With r2SCAN+U, we obtain for CrNiAgF₆ (space group F4̄3m, #216) a heat of formation of -2.36 eV per atom.
With r2SCAN+rVV10, we obtain for LiHoC₂N₄ (space group C2/m, #12) a cell volume per atom of 12.4 Å3/atom.